Computed values

compound & functional & remark & result \\
\hline
(SnO$_2$)$_{0.603}$(Ga$_2$O$_3$)$_{0.141}$(In$_2$O$_3$)$_{0.141}$(WO$_3$)$_{0.115}$ glass & r2SCAN+rVV10 & a learned potential made the glass & dens. 6.50 g/cc \\
Ge$_{23}$As$_{17}$Se$_{60}$ glass (at.%) & r2SCAN+rVV10 & a learned potential made the glass & dens. 4.24 g/cc \\
Ge$_{18}$As$_{40}$Se$_{42}$ glass (at.%) & r2SCAN+rVV10 & a learned potential made the glass & mass density ρ$_m$ 4.487 g/cc; modulus of elasticity in tension 21.129 GPa; mean coordination 2.753; mean bond length 2.437 Å; E$_{form}$ -0.053 eV/atom \\
Ge$_{15}$As$_{17}$Sb$_5$Te$_{63}$ glass (at.%) & r2SCAN+rVV10 & a learned potential made the glass & dens. 5.42 g/cc \\
Ge$_{32}$Sb$_{32}$Se$_{36}$ glass (at.%) & r2SCAN+rVV10 & a learned potential made the glass & dens. 5.31 g/cc \\
Zr$_{54}$Cu$_{46}$ glass (at.%) & r²SCAN & a learned potential made the glass & dens. 7.30 g/cc \\
(SiO$_2$)$_{0.743}$(ZrO$_2$)$_{0.209}$(B$_2$O$_3$)$_{0.047}$ glass & r2SCAN+rVV10 & a learned potential made the glass & mass density ρ$_m$ 2.736 g/cc; modulus of elasticity in tension 60.254 GPa; mean cation coordination number 4.167; mean bond length 1.707 Å; E$_{form}$ -3.040 eV/atom \\
(SnO$_2$)$_{0.515}$(Ga$_2$O$_3$)$_{0.17}$(SiO$_2$)$_{0.316}$ glass & r2SCAN+rVV10 & a learned potential made the glass & mass density ρ$_m$ 5.088 g/cc; modulus of elasticity in tension 106.748 GPa; mean cation coordination number 4.952; mean bond length 1.923 Å; E$_{form}$ -2.103 eV/atom \\